Simulation summary

We ran r2SCAN on monoclinic NaSc₃Ti₅V₆N₁₅ [C2] and found that its magnetization M is 0.0 μB/atom. When GaGe2As [I-42d] is calculated with r²SCAN+rVV10, the magnetization M is 0.0 μB/atom. We ran r2SCAN on monoclinic BaBiZnF₇ [P2₁/c] and found that its magnetization M is 0.0 μB/atom. When orthorhombic SrPb [Cmcm] is calculated with r2SCAN, the magnetization M is 0.0 μB/atom.